DFT results

## otherwise H-saturated Si(110) surface, band of the symmetric Si-Cl stretch of Cl bonded to Si (mixed with the Si-Si stretch of SiH bonded to two Cl and Si; one mode per cell) at the reacting site after the step SiH2Cl2(g) → SiHCl2* + H* (at two bonded surface atoms (bare Si and bare Si)), 1.3 nm² surface cell
r²SCAN+rVV10 results
remark: not checked against measurements; this method's intensities are noisy on Si and Ge, and weak ones by twofold or more; the product may have lower forms
surface-normal component of the infrared intensity per cell: 31 km/mol

## a-Al2O3/a-SiO2 stack, O atom (bonded to 2 Al at 1.74 to 1.75 Å with an angle of 107°; 3.7 Å from the defect's centre; 5.4 Å into the amorphous Al2O3 from the interface) at interstitial H (charge -1; 5.4 Å into the amorphous Al2O3 from the interface) in a stack
r²SCAN ΔSCF on HSE06 geometries results
remark: atoms' shifts narrowly missed their lab check; one small model of the interface; includes a wider rearrangement of the stack; atoms move off their sites
O 1s BE shift vs. the same atom without the defect: -0.25 eV